Al1 In2 Zr3 (P4/mmm, no. 123), (110) slab, 6.5 Å film by LDA -> DOS within ~0.2 eV of E_F 1.120 states/eV per atom
Bi1 In2 Sb1 Te6 (Pm, no. 6), ultrathin sheet, 1 layer by HSE06+D3 -> cleaving energy 0.23 J m-2
Ca3Sn (P63/m), neutral Ca vacancy, 24-atom cell, Ca-rich by r2SCAN -> formation energy E_f 0.50 eV
ordered Mo₀.₅W₀.₅Pt₂ (C2/m, no. 12) by PBEsol+DMFT -> maximum dynamically screened moment of a d shell in the paramagnetic state 0.134 μB, largest equal-time local magnetic moment of any d shell 1.777 μB, quasiparticle mass renormalisation 1.043